We ran PBEsol on rescaled r2SCAN geometries on cleavage through a sheet of Ir on Al sites in the (111) plane of Al (Fm-3m) (3.63 Ir per nm² or 1 per 4 primitive cells of the plane, neutral cell, cut between atomic planes 2.30 Å apart) (remark: the same calculation in r2SCAN missed its lab check) and found that its change in the relaxed work of separation per Ir atom (its segregation energy from the crystal to the new surface, negative if it embrittles) is 0.31 eV and its relative change in the relaxed work of separation (from the pure crystal's) is 9.1 %.
We ran r2SCAN+rVV10 on r2SCAN geometries on decohesion at a (111) layer of iridium atoms substituting for copper in cubic Cu (Fm-3m, No. 225) (Γ_Ir = 4.52 nm⁻² (1 per 4 primitive 2D cells), cell charge q = 0, cleaved between atomic planes spaced by 2.06 Å) (remark: the same calculation in r2SCAN missed its lab check) and found that its change in the relaxed work of separation per Ir atom (its segregation energy from the crystal to the new surface, negative if it embrittles) is 0.33 eV and its relative change in the relaxed work of separation (from the pure crystal's) is 6.4 %.